Computed values

We ran r²SCANh on orthorhombic Cu2SiSe2S [Cmc2_1] and found that its calculated least direct gap is 2.08 eV, its calculated band gap with spin-orbit coupling is 1.84 eV, its density is 4.90 g/cm³ and its energy above competing phases is 23 meV/atom.
We ran DFT (r2SCAN) on hexagonal YCoC6N6 [P6_3/mmc] and found that its volume is 22.1 Å³/atom.